| compound | symmetry | functional | hole mass (harmonic mean over directions) [m_e] |
|---|---|---|---|
| tetragonal Cu2CdSiSe4 | I-4, tetragonal | PBEsol | 0.161 |